When the transition state of the gas-phase reaction Hf(N(CH3)2)3Cp + cyclo[NHSiH2NHSiH2] → Hf(cyclo[NSiH2NHSiH2])(N(CH3)2)2Cp + HN(CH3)2 (singlet path; second reactant: a molecular model of a silazane ring of two Si; surface modeled: silicon nitride) is calculated with ωB97X-D3(BJ), the H-N distance (forming bond) is 1.41 Å and the H-N Mayer bond order (forming bond) is 0.30. When the pre-reaction complex of the gas-phase addition MoO2Cl2 + NH3 → Mo(NH2O)(OH)Cl2 (S = 0) is calculated with ωB97X-D3(BJ), the H-N distance (bond that the reaction breaks) is 1.02 Å, the H-N Mayer bond order (bond that the reaction breaks) is 0.96, the H-O distance (bond that the reaction forms) is 2.81 Å, the H-O Mayer bond order (bond that the reaction forms) is 0.00, the N-O distance (bond that the reaction forms) is 2.69 Å and the N-O Mayer bond order (bond that the reaction forms) is 0.00. We ran ωB97X-D3(BJ) on the gas-phase reaction CoCp(CO) + Si(NH2)4 → CoH(NHSi(NH2)3)Cp(CO) (second reactant: a molecular model of an amino group; surface modeled: silicon nitride) and found that its H-N distance (broken bond, in the product) is 2.31 Å, its H-N Mayer bond order (broken bond, in the product) is 0.00, its Co-H distance (new bond in the product) is 1.45 Å, its Co-H Mayer bond order (new bond in the product) is 0.83, its Co-N distance (new bond in the product) is 1.91 Å and its Co-N Mayer bond order (new bond in the product) is 0.79. We ran ωB97X-D3(BJ) on the gas-phase reaction HN(CH3)2 + Si(O)(OSiH3)2 → Si(OH)(OSiH3)2(N(CH3)2) (second reactant: a molecular model of a silanone, which is an Si=O; surface modeled: silica) and found that its H-N distance (broken bond, in the product) is 2.97 Å, its H-N Mayer bond order (broken bond, in the product) is 0.00, its H-O distance (new bond in the product) is 0.96 Å, its H-O Mayer bond order (new bond in the product) is 0.93, its Si-N distance (new bond in the product) is 1.69 Å and its Si-N Mayer bond order (new bond in the product) is 1.22. When the transition state of the gas-phase reaction Si(CH3)2(N(CH3)2)2 + B(OH)(OSiH3)2 → Si(CH3)2(N(CH3)2)(OB(OSiH3)2) + HN(CH3)2 (singlet path; second reactant: a molecular model of boron's hydroxyl; surface modeled: silica) is calculated with ωB97X-D3(BJ), the H-N distance (forming bond) is 1.03 Å and the H-N Mayer bond order (forming bond) is 0.87. We ran ωB97X-D3(BJ) on the transition state of the gas-phase reaction Si(CH3)3(NHSi(CH3)3) + SiH3NHSiH3 → Si(CH3)3(N(SiH3)2) + Si(CH3)3(NH2) (singlet path; second reactant: a molecular model of an imide bridge; surface modeled: silicon nitride) and found that its H-N distance (forming bond) is 1.04 Å and its H-N Mayer bond order (forming bond) is 0.84. We ran ωB97X-D3(BJ) on the product complex of the gas-phase protolysis Al(N(CH3)2)3 + CH3OH → Al(N(CH3)2)2(CH3O) + HN(CH3)2 (S = 0) and found that its H-N distance (bond that the reaction forms) is 1.02 Å and its H-N Mayer bond order (bond that the reaction forms) is 0.94. When the transition state of the gas-phase protolysis Mo(N(CH3)2)4 + HCl → Mo(N(CH3)2)3Cl + HN(CH3)2 (on the S = 0 spin surface) is calculated with ωB97X-D3(BJ), the H-N distance (forming bond) is 4.16 Å and the H-N Mayer bond order (forming bond) is 0.00.